Simulation summary

Compound & Symmetry & Case & Functional & Remark & DOS within ~0.2 eV of E_F [states/eV per atom] \\
\hline
Hf2 N5 Ti2 Zr1 & #8 & - & rev-vdW-DF2 & - & 0.398 \\
ZrCl3 & P63/mcm & -1.2% biaxial strain in the (10-10) plane & rev-vdW-DF2 & doubtful: the average over energy may be far from the value at the Fermi level itself, and can even change the other way & 0.377 \\
TiAs & P63/mmc & - & DFT (PBEsol) & - & 0.464 \\
Sn3Al & P4/mmm & on the lattice of In3Al & DFT (PBEsol) & - & 0.562 \\